Formula & System & Functional & Remark & Result \\
\hline
amorphous indium gallium zinc oxide with an atomic ratio of In:Ga:Zn = 1:3:6 & O atom (bonded to 4 Zn; 3.60 Å from the defect) at an O vacancy (charge +2; the missing O was bonded to 1 Ga and 3 Zn; nearest metals Zn at 2.0 Å, Zn at 2.1 Å, Zn at 2.1 Å, Ga at 2.5 Å and Zn at 3.2 Å) & HSE06 on r2SCAN geometries & such values missed their lab check; a learned potential made the glass; the sign means little, as η is near 1 & quadrupole coupling C_Q of ¹⁷O 1.91 MHz \\
amorphous InGaZnO4 (cooled at 3 K/ps) & O atom (bonded to 2 In and 2 Ga at 1.89 to 2.25 Å), defect-free, quenched sample 6 & LAK on r2SCAN geometries & such values missed their lab check; a learned potential made the glass & quadrupole coupling C_Q of ¹⁷O -2.27 MHz \\
In-Ga-O in the amorphous phase (In:Ga at. ratio 1:2) & O atom (bonded to 1 In and 2 Ga; to 2 In and 2 Ga without the defect; 2.51 Å from the defect) at an O vacancy (charge +2; the missing O was bonded to 1 In and 2 Ga; nearest metals Ga at 2.4 Å, In at 2.5 Å, Ga at 2.5 Å, In at 3.1 Å and Ga at 3.6 Å) & HSE06 on r2SCAN geometries & such values missed their lab check; a learned potential made the glass; includes a lasting rearrangement of the glass & quadrupole coupling C_Q of ¹⁷O 5.56 MHz \\
Ga-Zn-O in the amorphous phase (Ga:Zn at. ratio 5:1) & O atom (bonded to 2 Ga and 1 Zn; 3.94 Å from the defect) at an O vacancy holding two H (charge +2; as one H on metal and a hydroxyl; the missing O was bonded to 3 Ga; nearest metals Ga at 1.8 Å, Ga at 2.0 Å, Ga at 2.2 Å, Ga at 3.1 Å and Zn at 3.6 Å) & r2SCAN & such values missed their lab check; a learned potential made the glass & quadrupole coupling C_Q of ¹⁷O 5.25 MHz; field-gradient asymmetry η 0.38 \\
amorphous indium gallium zinc oxide with an atomic ratio of In:Ga:Zn = 2:1:2 & O atom (bonded to 2 In, 1 Ga and 1 Zn; to 1 In, 1 Ga and 1 Zn without the defect; 2.66 Å from the defect) at an O vacancy holding one H (charge -1; as H on metal; the missing O was bonded to 2 In and 1 Ga; nearest metals Ga at 1.6 Å, In at 1.6 Å, In at 2.8 Å, Ga at 3.2 Å and Zn at 3.5 Å) & HSE06 on r2SCAN geometries & such values missed their lab check; a learned potential made the glass; it may ionize in a larger cell; metals trap two of the electrons, and in HSE06 such forms are almost never as stable as charge +1 & quadrupole coupling C_Q of ¹⁷O 1.10 MHz \\
Ga-Zn-O in the amorphous phase (Ga:Zn at. ratio 2:1) & O atom (neighbours Ga at 1.84 Å (which has 4 O), Ga at 1.87 Å (3 O), Zn at 1.95 Å (4 O); 2.62 Å from the defect) at an O vacancy holding two H (charge 0; as two H on metals; the missing O was bonded to 2 Ga and 1 Zn; nearest metals Ga at 1.7 Å, Ga at 1.9 Å, Zn at 2.0 Å, Zn at 3.0 Å and Ga at 3.1 Å) & r2SCAN & such values missed their lab check; a learned potential made the glass & quadrupole coupling C_Q of ¹⁷O 5.15 MHz; field-gradient asymmetry η 0.69 \\
amorphous indium gallium zinc oxide with an atomic ratio of In:Ga:Zn = 2:3:1 & O atom (bonded to 2 In and 1 Ga; 3.74 Å from the defect) at an O vacancy (charge 0; the missing O was bonded to 1 In and 2 Ga; nearest metals Ga at 1.6 Å, In at 1.7 Å, Ga at 2.8 Å, Ga at 3.2 Å and Ga at 3.6 Å) & HSE06 on r2SCAN geometries & such values missed their lab check; a learned potential made the glass; includes a lasting rearrangement of the glass & quadrupole coupling C_Q of ¹⁷O 5.64 MHz \\
amorphous indium gallium zinc oxide with an atomic ratio of In:Ga:Zn = 10:1:1 & O atom (bonded to 2 In and 1 Zn; 3.39 Å from the defect) at an O vacancy (charge 0; the missing O was bonded to 2 In, 1 Ga and 1 Zn; nearest metals In at 1.4 Å, Ga at 1.7 Å, In at 2.5 Å, Zn at 2.6 Å and In at 3.5 Å) & HSE06 on r2SCAN geometries & such values missed their lab check; a learned potential made the glass & quadrupole coupling C_Q of ¹⁷O -5.89 MHz \\
amorphous In-Ga oxide (In:Ga = 3:1) & O atom (bonded to 2 In and 1 Ga; 2.60 Å from the defect) at an O vacancy (charge +2; the missing O was bonded to 2 In and 2 Ga; nearest metals Ga at 2.2 Å, Ga at 2.3 Å, In at 2.3 Å, In at 2.4 Å and Ga at 3.6 Å) & r2SCAN & such values missed their lab check; a learned potential made the glass & quadrupole coupling C_Q of ¹⁷O 4.62 MHz; field-gradient asymmetry η 0.31 \\
amorphous indium gallium zinc oxide with an atomic ratio of In:Ga:Zn = 4:1:1 & O atom (bonded to 1 In, 1 Ga and 1 Zn; 3.40 Å from the defect) at an O vacancy (charge 0; the missing O was bonded to 4 In; nearest metals In at 2.0 Å, In at 2.1 Å, In at 2.5 Å, In at 2.7 Å and Ga at 3.4 Å) & r2SCAN & such values missed their lab check; a learned potential made the glass & quadrupole coupling C_Q of ¹⁷O 5.25 MHz; field-gradient asymmetry η 0.70 \\
amorphous In-Ga oxide (In:Ga = 2:1) & O atom (bonded to 3 In; 3.31 Å from the defect) at an O vacancy holding one H (charge -1; as H on metal; the missing O was bonded to 2 In and 1 Ga; nearest metals In at 1.6 Å, Ga at 1.8 Å, In at 2.2 Å, In at 3.5 Å and In at 3.5 Å) & r2SCAN & such values missed their lab check; a learned potential made the glass; it may ionize in a larger cell; metals trap two of the electrons, and in HSE06 such forms are almost never as stable as charge +1 & quadrupole coupling C_Q of ¹⁷O 3.18 MHz; field-gradient asymmetry η 0.54 \\
amorphous In-Ga-Zn oxide (In:Ga:Zn = 3:2:1) & O atom (bonded to 2 In, 1 Ga and 1 Zn at 1.98 to 2.16 Å), defect-free, quenched sample 6 & LAK on r2SCAN geometries & such values missed their lab check; a learned potential made the glass; the sign means little, as η is near 1 & quadrupole coupling C_Q of ¹⁷O 1.67 MHz \\